Calculated properties

Y4ZrN5 (C2/m) | r2SCAN meta-GGA | formation energy -1.97 eV/atom
Pb<sub>7</sub>HgTi<sub>12</sub>O<sub>32</sub> (Cm) | HSE06+D3 | formation energy -2.51 eV/atom
MgZn<sub>2</sub>As<sub>2</sub> (P-3m1) | B3LYP | formation energy -0.42 eV/atom
SrCu<sub>2</sub>As<sub>2</sub> (I4/mmm) | r2SCANh | formation energy -0.62 eV/atom
SrLaO<sub>2</sub>(O<sub>2</sub>) (Cm) | r2SCAN+rVV10 | formation energy -2.58 eV/atom
CaTa<sub>2</sub>O<sub>4</sub> (Pbcm) | HSE06 hybrid DFT | formation energy -2.76 eV/atom
TmAuGa2 (Cmcm) | r2SCAN meta-GGA | formation energy -0.70 eV/atom
Sr<sub>3</sub>WO<sub>6</sub> (P2<sub>1</sub>/c) | r2SCAN meta-GGA | formation energy -2.99 eV/atom